First-principles data

When the (112) face of YB<sub>2</sub>C<sub>2</sub> (space group P4/mbm, #127) is calculated with DFT-r2SCAN, the electron work function is 2.59 eV.
We ran r2SCAN+rVV10 on the (0001) surface of Th2CBr2 (space group R-3m) and found that its electron work function is 4.13 eV.
When the (130) face of Nb<sub>3</sub>Ge (niobium germanide) (space group P4<sub>2</sub>/n, #86) is calculated with DFT-r2SCAN, the electron work function is 3.92 eV.
When the (101) surface of Gd2FeIrB4 (space group P21/m) is calculated with r2SCAN+rVV10, the electron work function is 2.77 eV.
When the (110) surface of BiPtSe (space group P213) is calculated with r2SCAN+rVV10, the electron work function is 4.96 eV.
We ran DFT-r2SCAN on the (30-2) face of SrPt<sub>2</sub>Ge<sub>2</sub> (strontium platinum germanide) (space group P2<sub>1</sub>/c, #14) and found that its electron work function is 3.84 eV.
When the (001) surface of KTlSc3Te6 (space group C2) is calculated with DFT-PBEsol, the electron work function is 3.21 eV.
We ran DFT-r2SCAN on the (213) face of Nb<sub>5</sub>Si<sub>3</sub> (niobium silicide) (space group I4/mcm, #140) and found that its electron work function is 4.13 eV.
We ran DFT-r2SCAN on the (0001) face of intermetallic Ca<sub>2</sub>Hg<sub>9</sub>Zn<sub>8</sub> (space group R-3m, #166) and found that its electron work function is 4.12 eV.
We ran DFT-r2SCAN on the (111) face of Hf<sub>2</sub>As<sub>3</sub> (hafnium arsenide) (space group P4/nmm, #129) and found that its electron work function is 4.29 eV.
When the (110) surface of LaInBi2 (space group P21/m) is calculated with DFT-r2SCAN, the electron work function is 3.73 eV.
When the (30-1) face of intermetallic NiCu<sub>4</sub>Al<sub>5</sub> (space group C2/m, #12) (nonmagnetic calculation) is calculated with DFT-r2SCAN, the electron work function is 4.61 eV.
When the (111) face of Y<sub>2</sub>BiO (yttrium bismuth oxide) (space group P4/nmm, #129) is calculated with DFT-r2SCAN, the electron work function is 3.26 eV.
We ran DFT-r2SCAN on the (010) surface of Mg2AgB3 (space group Cmcm) and found that its electron work function is 3.86 eV.
We ran DFT-r2SCAN on the (0001) face of IrBO<sub>3</sub> (space group P6<sub>3</sub>22, #182) and found that its electron work function is 6.04 eV.
When the (01-15) face of MgTi<sub>4</sub>O<sub>3</sub> (magnesium titanium oxide) (space group R-3m, #166) is calculated with DFT-r2SCAN, the electron work function is 3.73 eV.
We ran DFT-r2SCAN on the (111) surface of Zr3Si2 (space group P4/mbm) and found that its electron work function is 4.05 eV.
When the (017) face of intermetallic Pd<sub>3</sub>Zn<sub>4</sub> (space group Immm, #71) is calculated with DFT-r2SCAN, the electron work function is 4.67 eV.
When the (102) face of intermetallic Fe<sub>3</sub>Ni (space group P4/mmm, #123) is calculated with DFT-r2SCAN, the electron work function is 4.87 eV.
When the (10-11) face of Os<sub>2</sub>B (osmium boride) (space group P6<sub>3</sub>/mmc, #194) is calculated with DFT-r2SCAN, the electron work function is 5.26 eV.
We ran DFT-r2SCAN on the (101) surface of Pd3Si2 (space group P21/m) and found that its electron work function is 4.95 eV.
We ran DFT-r2SCAN on the (110) face of intermetallic CoNi<sub>2</sub>Ga<sub>7</sub> (space group I4/mmm, #139) (nonmagnetic calculation) and found that its electron work function is 4.26 eV.
We ran DFT-r2SCAN on the (30-31) face of intermetallic BaPd<sub>5</sub> (space group P6/mmm, #191) and found that its electron work function is 3.82 eV.
When the (210) face of intermetallic MgAgGa (space group Pnma, #62) is calculated with DFT-r2SCAN, the electron work function is 4.08 eV.
We ran DFT-r2SCAN on the (01-15) face of intermetallic TiW<sub>3</sub> (space group R-3m, #166) and found that its electron work function is 4.37 eV.
We ran DFT-PBEsol on the (103) face of intermetallic HfNb<sub>4</sub>Mo (space group P4/mmm, #123) and found that its electron work function is 4.56 eV.
We ran DFT-r2SCAN on the (110) face of MnB<sub>4</sub> (manganese boride) (space group Immm, #71) and found that its electron work function is 4.94 eV.
When the (0001) face of Pt<sub>5</sub>Al<sub>2</sub>O<sub>4</sub> (platinum aluminum oxide) (space group R-3m, #166) is calculated with DFT-r2SCAN, the electron work function is 4.64 eV.
When the (010) face of intermetallic Au<sub>2</sub>Hg (space group Immm, #71) is calculated with r2SCAN+rVV10, the electron work function is 4.77 eV.
When the (10-12) face of CoSn-type PtTl is calculated with DFT-r2SCAN, the electron work function is 4.22 eV.
When the (211) face of YPd<sub>3</sub>O<sub>4</sub> (yttrium palladium oxide) (space group Pm-3n, #223) is calculated with DFT-PBEsol, the electron work function is 4.89 eV.
When the (0001) face of YTa<sub>3</sub>S<sub>6</sub> (yttrium tantalum sulfide) (space group P6<sub>3</sub>22, #182) is calculated with r2SCAN+rVV10, the electron work function is 2.67 eV.